Simulation summary

1. Hg6SeS5 (space group P1, triclinic): r²SCAN (remark: doubtful: it includes the strain energy of another functional's geometry) alloy formation enthalpy from the P3221 parent compounds HgSe and HgS 2.572 meV/atom
2. Hg6Se5S (space group C2, monoclinic): HSE06+D3(BJ) (remark: doubtful: it includes the strain energy of another functional's geometry) alloy formation enthalpy from the P3221 parent compounds HgSe and HgS 2.600 meV/atom